{"formula": "K2LiYBi2", "sg": "P-4m2", "xc": "DFT (PBEsol)", "change of the gap with temperature near 300 K at a fixed lattice [meV/K]": -0.504, "electronic permittivity in PBEsol": 7.9, "static permittivity in PBEsol": 12.3, "mean energy of the polar phonons in PBEsol [meV]": 15}